At the PBE+D3 level, InGaAl2O6 (Cm, no. 8) (-1% strain applied along the [100] axis) shows a mean electron mass of 0.27 m_e.

According to DFT-LDA, Mo4SSe5Te2 (Pm, no. 6) (remark: doubtful) has a mean electron mass of 0.55 m_e.

At the DFT-LDA level, BaSrHf2O6 (R3m, no. 160) shows a mean electron mass of 0.45 m_e.

According to WC, Na3NbO8 (I-42m, no. 121) has a mean electron mass of 2.41 m_e.

According to GGA-PBEsol, ZrSiO4 (F-43m) has a mean electron mass of 0.67 m_e.

At the GGA-PBE level, BaPbSn2O6 (Amm2) shows a mean electron mass of 0.39 m_e.

According to r²SCAN, Cu4ICl3 (P-43m, no. 215) (ε_biax = -2% in the (111) plane) has a mean electron mass of 0.26 m_e.

At the GGA-PBEsol level, CsCu2Br3 (Cmcm, no. 63) shows a mean electron mass of 0.30 m_e.

According to LDA (VWN), cubic perovskite YAlO3 has a mean electron mass of 0.45 m_e.

Experimentally, unstrained SiC (alpha, wurtzite, P63mc) has an electron mass of 0.6 m_e (300 K). At the LAK level, SiC (P-6m2, no. 187) (-2% strain applied along the [1-100] axis) shows a mean electron mass of 0.46 m_e.

According to r²SCAN, Li2HfF6 (P-31m, no. 162) (remark: doubtful) has a mean electron mass of 3.85 m_e.

At the GGA-PBE level, Na2TeO3 (Pma2, no. 28) (+0.75% strain applied along the [100] axis) shows a mean electron mass of 0.99 m_e.